1. Si₃N₄ on the polar planes of Al₀.₂₅Ga₀.₇₅N, N atom (bonded to 3 Si at 1.74 to 1.82 Å; 1.8 Å from the defect's centre; 1.8 Å into the amorphous Si3N4 from the interface at the N face (000-1) of Al0.25Ga0.75N) at a Si dangling bond (backed by three N) (charge 0; spin moment 1 μB; 1.0 Å into the amorphous Si3N4 from the interface at the N face (000-1) of Al0.25Ga0.75N) in a stack: HSE06 ΔSCF (remark: atoms' shifts narrowly missed their lab check; one small model of the interface; the mean of any spin-split line) N 1s core-level shift relative to the same atom in the defect-free structure -0.08 eV
2. β-Si₃N₄, Nb incorporated on the Si sublattice (NbSi), charge +1, atom: N with 2 Si at 1.75 Å and 1 Nb at 1.92 Å, 1.9 Å from the defect: PBEsol ΔSCF on r2SCAN geometries (remark: such values missed their lab check) N 1s XPS chemical shift vs. the equivalent site in the defect-free crystal 0.59 eV, N 1s XPS chemical shift vs. the mean of all nitrogen sites in the defect-free crystal 0.69 eV
3. amorphous HfO2 with 6.7 OH per nm², N atom (bonded to N and O) of intact adsorbed N2O, coverage 0.84 per nm²: HSE06 ΔSCF on r2SCAN+rVV10 geometries (remark: not checked against measurements; one small patch, and a learned potential made the glass; less sure, as electrons probably drifted into a level that the hole pulls down; functionals disagree widely) core-level N 1s binding-energy shift (relative to N bonded to N and O in gaseous N2O) -1.92 eV
4. bare Rh(111), N atom (bonded to 2 C and Zr, and to Rh of the surface; one of 3 alike) of intact adsorbed ZrCp(NMe2)3, coverage 1.01 per nm²: PBEsol ΔSCF on r2SCAN+rVV10 geometries (remark: not checked against measurements) ΔE_B(N 1s) relative to N bound to 2 C and Zr in CpZr(NMe2)3 vapor, vacuum-referenced by adding the adsorbate-free surface's work function 1.03 eV
5. Ru(0001) slab with an ordered (2×2) overlayer of O adatoms in threefold hcp positions (¼ monolayer), N atom (bonded to 2 C and Si) of intact adsorbed SiMe3(NMe2), adsorbed at a surface density of 0.99 × 10¹⁴ per cm²: PBEsol ΔSCF on r2SCAN+rVV10 geometries (remark: not checked against measurements) N 1s core-electron binding energy shift (ΔCEBE) from N with 2 C and one Si as bonded neighbours in an isolated DMATMS molecule, adsorbate-free work function added -0.11 eV
6. bare Ir(111), N atom (in C2H6N; bonded to 2 C, and to 2 Ir of the surface) of the adsorbed product of the step SiMe3* → SiMe2* + Me* (earlier: SiMe3(NMe2) dissociates at its bond to NMe2), coverage 0.98 per nm²: r2SCAN ΔSCF on r2SCAN+rVV10 geometries (remark: not checked against measurements; the product may have lower forms) N 1s core-electron binding energy shift (ΔCEBE) from N with 2 C and one Si as bonded neighbours in an isolated DMATMS molecule, adsorbate-free work function added 0.49 eV, initial-state N 1s binding-energy shift vs. N bound to 2 C and Si in gas-phase (dimethylamino)trimethylsilane, after adding the adsorbate-free substrate's work function 3.98 eV, final-state contribution to the N 1s core-level shift relative to N bonded to 2 C and Si in gas-phase SiMe3(NMe2) (work function of the adsorbate-free surface added) -3.49 eV
7. bare (110)-oriented tungsten surface, N atom (bonded to 2 C, and to 2 W of the surface) of intact adsorbed imidazole, adsorbed at a surface density of 0.88 × 10¹⁴ per cm²: RPBE ΔSCF on r2SCAN+rVV10 geometries (remark: not checked against measurements) core-level N 1s binding-energy shift (relative to N bonded to 2 C in gaseous imidazole, after adding the adsorbate-free surface's work function) -0.93 eV
8. Si₄O₅N₂/Si(001), N atom (bonded to 4 Si at 1.78 to 1.89 Å; 1.9 Å from the defect's centre; 0.5 Å into the amorphous Si4O5N2 from the interface) at a Si dangling bond (backed by two N and one O) (charge +1; 1.4 Å into the amorphous Si4O5N2 from the interface) in a stack: HSE06 ΔSCF (remark: atoms' shifts narrowly missed their lab check; one small model of the interface) N 1s core-level shift with respect to the mean binding energy in the interior of a-Si₄O₅N₂ without the defect 1.13 eV
9. bare (111)-oriented copper surface, N atom (bonded to 3 Si, and to Cu of the surface) of intact adsorbed trisilylamine, adsorbed at a surface density of 1.14 × 10¹⁴ per cm²: RPBE ΔSCF on r2SCAN+rVV10 geometries (remark: not checked against measurements) N 1s binding energy shift relative to N bonded to 3 Si in gas-phase SiH₃(NSi₂H₆), with the work function of the adsorbate-free surface added -1.37 eV
10. amorphous SiO2 with 4.1 OH per nm², N atom (in C4H12N2Sn; bonded to 2 C and Sn; accepting an H bond from O) of the adsorbed product of the step O-H* + O-Sn(NMe2)3* → (O)2Sn(NMe2)2* + HNMe2 (earlier: Sn(NMe2)4 binds at O-H and loses NMe2 as HNMe2), coverage 0.69 per nm²: HSE06 ΔSCF on r2SCAN+rVV10 geometries (remark: not checked against measurements; one small patch, and a learned potential made the glass; the surface is metastable, as it has a lower form; the product may have lower forms) nitrogen 1s binding energy minus that of nitrogen bonded to 2 carbon atoms and one tin atom in gaseous Sn(NMe2)4 1.56 eV
11. bare non-crystalline InGaZnO₄, N atom (in C2H6N; bonded to 2 C, and to Ga of the surface) of reacted ZrCp(NMe2)3 (split into C9H17N2Zr (on O and Zn) and C2H6N (on Ga)), adsorbed at a surface density of 0.86 × 10¹⁴ per cm²: HSE06 ΔSCF on r2SCAN+rVV10 geometries (remark: not checked against measurements; one small patch, and a learned potential made the glass; other products may be lower) N 1s CLS w.r.t. N coordinated to 2 C and 1 Zr in the free CpZr(NMe2)3 molecule 0.95 eV
12. alpha-Al₂O₃, C–N complex (CAl–NO), charge 0, atom: N with 1 C at 1.29 Å and 3 Al at 1.94 to 2.14 Å, part of the defect: HSE06 ΔSCF on r2SCAN geometries (remark: such values missed their lab check) N 1s core-level binding energy shift relative to substitutional N on the O site in charge state -1 3.40 eV
13. hydroxylated monoclinic ZrO₂(1̄11) surface (4.5 bridging OH/nm²), N atom (in C12H33HfN4; bonded to 2 C and Hf, and to Zr of the surface) of reacted Hf(NEtMe)4 (turned into C12H33HfN4 (with H from the slab, on O and Zr)), adsorbed at a surface density of 0.75 × 10¹⁴ per cm²: HSE06 ΔSCF on r2SCAN+rVV10 geometries (remark: not checked against measurements; other products may be lower) N 1s BE shift with respect to N attached to 2 C and one Hf in gas-phase tetrakis(ethylmethylamino)hafnium -0.20 eV
14. gallium nitride GaN, Ru at an interstitial site (Ruᵢ), charge +2, atom: N with 4 Ga at 1.98 to 2.06 Å and 1 Ru at 2.25 Å, 2.2 Å from the defect: HSE06 ΔSCF on r2SCAN geometries (remark: such values missed their lab check) binding-energy shift of the N 1s photoemission peak from its position in the defect-free material 1.23 eV
15. clean TiN(100) surface, N atom (bonded to 2 H and N, and to Ti of the surface; one of 2 alike) of intact adsorbed N2H4, adsorbed at a surface density of 0.86 × 10¹⁴ per cm²: r2SCAN ΔSCF on r2SCAN+rVV10 geometries (remark: not checked against measurements) work-function-corrected N 1s BE shift (adsorbate-free surface Φ added) relative to N bonded to 2 H and N in gas-phase N₂H₄ -1.64 eV, N 1s XPS shift, initial-state part (ref. N bonded to 2 H and 1 N in N₂H₄ gas, Φ of adsorbate-free surface added) 1.91 eV, final-state effect on the nitrogen 1s core-level shift from nitrogen bonded to 2 H and another N in an isolated N₂H₄ molecule after vacuum-level alignment with the adsorbate-free surface's work function -3.55 eV
16. Mo(110) slab with a p(2×1) array of O adatoms in threefold-coordinated hollows (½ monolayer), N atom (bonded to 3 C; one of 2 alike) of intact adsorbed 1,3-dimethylimidazol-2-ylidene, adsorbed at a surface density of 0.89 × 10¹⁴ per cm²: PBEsol ΔSCF on r2SCAN+rVV10 geometries (remark: not checked against measurements) core-level N 1s binding-energy shift (relative to N bonded to 3 C in gaseous IMe, after adding the adsorbate-free surface's work function) -0.06 eV
17. non-crystalline Al₂O₃ layer over a non-crystalline Si₃N₄ underlayer, N atom (bonded to 3 Si at 1.69 to 1.71 Å; 1.2 Å into the amorphous Si3N4 from the interface) in a stack: HSE06 ΔSCF (remark: atoms' shifts narrowly missed their lab check; one small model of the interface) N 1s chemical shift from the average binding energy in the bulk-like region of the amorphous Si₃N₄ 0.20 eV
18. Si₂N₂O [Cmc2₁], H at an interstitial site (Hᵢ), charge +1, atom: N with 1 H at 1.04 Å and 3 Si at 1.83 to 1.85 Å, 1.0 Å from the defect: PBEsol ΔSCF on r2SCAN geometries (remark: such values missed their lab check) binding-energy shift of the N 1s photoemission peak from its position in the defect-free material 3.00 eV
19. bare C54-TiSi2(001), N atom (in C8H24N4Ta; bonded to 2 C and Ta; N-C 1.44 to 1.45 Å, N-Ta 2.03 Å) of reacted Ta(NMe2)5 (split into C8H24N4Ta (on Si and Ti) and C2H6N (on Ti)), coverage 0.64 per nm²: r2SCAN ΔSCF on r2SCAN+rVV10 geometries (remark: not checked against measurements; the thin slab distorts; the surface is metastable, as it has a lower form; other products may be lower) ΔBE(N 1s) vs. the mean BE of inequivalent N atoms bonded to 2 C and Ta in Ta(NMe2)5(g), after adding the work function Φ of the adsorbate-free surface -1.03 eV, initial-state part of the N 1s shift (relative to N bonded to 2 C and Ta in gaseous Ta(NMe2)5, the mean over its unlike such atoms, after adding the adsorbate-free surface's work function) 0.77 eV, final-state (screening) part of the N 1s shift (relative to N bonded to 2 C and Ta in gaseous Ta(NMe2)5, the mean over its unlike such atoms, after adding the adsorbate-free surface's work function) -1.80 eV
20. aluminum nitride AlN, Ag incorporated on the Al sublattice (AgAl), charge -2, atom: N with 3 Al at 1.80 to 1.81 Å and 1 Ag at 2.24 Å, 2.2 Å from the defect: PBEsol ΔSCF on r2SCAN geometries (remark: such values missed their lab check) binding-energy shift of the N 1s photoemission peak from its position in the defect-free material -1.93 eV
21. H/Si(111) (1 ML, one H on each top Si), N atom (in N2, which has no bond to the surface; bonded to N; one of 2 alike) of reacted N2O (split into N2 (with no bond to the surface) and O (on Si)), adsorbed at a surface density of 0.87 × 10¹⁴ per cm²: HSE06 ΔSCF on r2SCAN+rVV10 geometries (remark: not checked against measurements; other products may be lower; less sure, as electrons probably drifted into a level that the hole pulls down; a charge-transfer final state, so the main line may lie higher) ΔE_B(N 1s) relative to N-bound N in N₂O gas -2.05 eV
22. clean (101̄0) surface of wurtzite ZnO, N atom (in C6H18HfN3; bonded to 2 C and Hf, and to Zn of the surface; one of 2 alike) of the adsorbed product of the step Hf(NMe2)4 → Hf(NMe2)3* + NMe2*, adsorbed at a surface density of 0.75 × 10¹⁴ per cm²: HSE06 ΔSCF on r2SCAN+rVV10 geometries (remark: not checked against measurements; the product may have lower forms) N 1s BE shift from N attached to 2 C and one Hf in TDMAHf vapor 0.60 eV
23. hafnium zirconium oxide HfZrO₄ [Pc], N–vacancy complex (NO–VO), polar orthorhombic phase, Hf and Zr in alternate (001) planes, charge -1, on the O site with 2 Hf at 2.12 to 2.24 Å and 2 Zr at 2.15 to 2.26 Å and the O site with 2 Hf at 2.13 to 2.25 Å and 2 Zr at 2.13 to 2.26 Å, atom: N with 2 Hf at 2.08 to 2.13 Å, 2 Zr at 2.11 to 2.23 Å and 3 O at 2.59 to 2.70 Å, part of the defect: PBEsol ΔSCF on r2SCAN geometries (remark: such values missed their lab check) N 1s core-level binding energy shift relative to substitutional N on the O site in charge state -1 0.10 eV
24. TiN(001)/m-ZrO₂(010)/TiN(001) stack with 5.5 extra O atoms per nm², N atom (bonded to 1 C at 1.34 Å and 4 Ti at 2.06 to 2.20 Å; bonded to the added C; in the electrode's outer plane) at C on O's site (0.8 Å outside the electrode's outer plane) in a stack: PBEsol ΔSCF on r2SCAN geometries (remark: atoms' shifts narrowly missed their lab check; one small model of the interface; includes a wider rearrangement of the stack; atoms move off their sites) N 1s core-level shift relative to the same atom in the defect-free structure 1.17 eV, ΔE_B^initial(N 1s) vs. the same atom without the defect 0.88 eV, final-state term of ΔE_B(N 1s) relative to the same atom in the defect-free model 0.29 eV
25. bare MgO(100), N atom (bonded to 2 C and Ti, and to Mg of the surface; N-C 1.46 Å, N-Ti 2.05 Å, N-surface Mg 2.32 Å; one of 2 alike) of intact adsorbed Ti(NMe2)4, coverage 0.71 per nm²: r2SCAN ΔSCF on r2SCAN+rVV10 geometries (remark: not checked against measurements) ΔBE(N 1s) vs. N bonded to 2 C and Ti in Ti(NMe2)4(g) -0.47 eV, initial-state part of the N 1s shift (relative to N bonded to 2 C and Ti in gaseous Ti(NMe2)4) 0.31 eV, final-state (screening) part of the N 1s shift (relative to N bonded to 2 C and Ti in gaseous Ti(NMe2)4) -0.78 eV
26. bare RuAl(110), N atom (bonded to 2 C and Si) of intact adsorbed SiH(NMe2)3, coverage 1.00 per nm²: RPBE ΔSCF on r2SCAN+rVV10 geometries (remark: not checked against measurements; at best metastable, as a reacted form is lower; the hole is probably overscreened in this small cell; a charge-transfer final state, so the main line may lie higher) ΔE_B(N 1s) relative to gas-phase 3DMAS (N bound to 2 C and Si), with Φ of the adsorbate-free surface added to the adsorbate's E_B 0.52 eV
27. clean NiAl(110) surface, N atom (bonded to 2 C and Si, and to Al of the surface; one of 2 alike) of intact adsorbed SiMe2(NMe2)2, adsorbed at a surface density of 1.08 × 10¹⁴ per cm²: PBEsol ΔSCF on r2SCAN+rVV10 geometries (remark: not checked against measurements; the hole is probably overscreened in this small cell) N 1s core-level shift (CLS) referenced to N with 2 C and one Si as neighbors in the free SiMe2(NMe2)2 molecule, with the adsorbate-free substrate's work function added 0.95 eV
28. TiN(001)/a-HfO₂/TiN(001) MIM structure with 5.2 added oxygen atoms per nm², N atom (bonded to 5 Ti at 2.05 to 2.18 Å; 3.4 Å from the defect's centre; in the electrode's outer plane) at Mg on Hf's site (3.1 Å into the amorphous HfO2 from the electrode's outer plane) in a stack: LAK ΔSCF on r2SCAN geometries (remark: atoms' shifts narrowly missed their lab check; one small model of the interface; the stack has a lower, rebuilt form) N 1s core-level shift relative to the same atom in the defect-free structure -0.23 eV
29. hydroxylated anatase TiO₂(001) slab with 4.7 terminally bound OH per nm² of surface, N atom (in C8H25HfN4; bonded to H, 2 C and Hf) of reacted Hf(NMe2)4 (turned into C8H25HfN4 (with H from the slab, on O and Ti)), adsorbed at a surface density of 0.78 × 10¹⁴ per cm²: HSE06 ΔSCF on r2SCAN+rVV10 geometries (remark: not checked against measurements; the real surface's full reconstruction is left out; other products may be lower) N 1s BE shift from N attached to 2 C and one Hf in TDMAHf vapor 2.18 eV